DFT results

Formula  Case  Theory  Remark  Ru 3d5/2 BE (vs. EF, one-point calibration to experiment) [eV]  XPS chemical shift of Ru 3d5/2 from the substrate component [eV]  Initial-state contribution to the substrate-referenced ruthenium 3d5/2 binding-energy shift [eV]  Screening component of the substrate-referenced ruthenium 3d5/2 binding-energy shift [eV]
(0001) surface of ruthenium with every fcc hollow occupied by one hydrogen atom  surface Ru atom (bonded to H and 12 Ru; 2.1 Å below the adsorbate-free surface's top heavy atom; one of 3 alike) beside intact adsorbed SiH3(NEt2), areal coverage of 0.99 per square nanometer  r2SCAN ΔSCF on r2SCAN+rVV10 geometries  its lab check passed, but had no case like this  280.05  0.05  0.08  -0.03